Simulation summary

r2SCAN+rVV10 run on Fr2ReCl6 (space group Fm-3m, #225) finished: field gradient Vzz (Fr) = 0.091 ×10²¹ V/m², field gradient's asymmetry (Fr) = 0.00, field gradient Vzz (Cl) = 14.7 ×10²¹ V/m², field gradient's asymmetry (Cl) = 0.00, quadrupole coupling size (Cl) = 29.0 MHz, highest NQR line (Cl) = 14.5 MHz
r2SCAN+U run on NiMnIO6 (space group C2/c, #15) finished: field gradient Vzz (Ni) = 2.34 ×10²¹ V/m², field gradient's asymmetry (Ni) = 0.12, quadrupole coupling size (Ni) = 9.15 MHz, highest NQR line (Ni) = 4.59 MHz, field gradient Vzz (Mn) = -3.91 ×10²¹ V/m², field gradient's asymmetry (Mn) = 0.55
r2SCAN+rVV10 run on PbInSnBr5 (space group C2/c, #15) finished: field gradient Vzz (Pb) = 11.7 ×10²¹ V/m², field gradient's asymmetry (Pb) = 0.59, field gradient Vzz (In) = 4.46 ×10²¹ V/m², field gradient's asymmetry (In) = 0.59, quadrupole coupling size (In) = 83.3 MHz, highest NQR line (In) = 13.5 MHz
r2SCAN meta-GGA run on HfS2 (space group Fd-3m) finished: field gradient Vzz (Hf) = -1.31 ×10²¹ V/m², field gradient's asymmetry (Hf) = 0.00, quadrupole coupling size (Hf) = 107 MHz, highest NQR line (Hf) = 22.9 MHz, field gradient Vzz (S) = -1.45 ×10²¹ V/m², field gradient's asymmetry (S) = 0.00
r2SCAN meta-GGA run on Rb4PtO4 (space group C2/m, #12) finished: field gradient Vzz (O) = 9.83 ×10²¹ V/m², field gradient's asymmetry (O) = 0.23, quadrupole coupling size (O) = 6.08 MHz, highest NQR line (O) = 1.81 MHz
r2SCAN+rVV10 run on Rb2LiEuBr6 (space group Fm-3m, #225) finished: field gradient Vzz (Rb) = -0.198 ×10²¹ V/m², field gradient's asymmetry (Rb) = 0.00, quadrupole coupling size (Rb) = 0.638 MHz, highest NQR line (Rb) = 0.319 MHz, field gradient Vzz (Li) = 0.00 ×10²¹ V/m², field gradient Vzz (Br) = 9.05 ×10²¹ V/m²
r2SCAN meta-GGA run on Ta2Fe3Ge (space group P63/mmc) finished: field gradient Vzz (Ta) = -12.7 ×10²¹ V/m², field gradient's asymmetry (Ta) = 0.00, quadrupole coupling size (Ta) = 971 MHz, highest NQR line (Ta) = 208 MHz, field gradient Vzz (Fe) = 3.30 ×10²¹ V/m², field gradient's asymmetry (Fe) = 0.75
r2SCAN meta-GGA run on Mg2TiRh4Ge (space group P4/mmm, #123) finished: field gradient Vzz (Ti) = 0.65 ×10²¹ V/m², field gradient's asymmetry (Ti) = 0.00, quadrupole coupling size (Ti) = 3.88 MHz, highest NQR line (Ti) = 0.831 MHz, field gradient Vzz (Rh) = 2.76 ×10²¹ V/m², field gradient's asymmetry (Rh) = 0.56